Computed values

Task: estimate the HSE12s result for a free-standing 2D crystal of CoCr3Te8 (space group C2/m) (layer count 2).
Answer: work function Φ 5.7 eV

Q: What does HSE06 give for a (110) slab of InNiPdY (thickness ≈ 9 Å, Sn substituted for the outermost In)?
A: The work function Φ is 3.2 eV.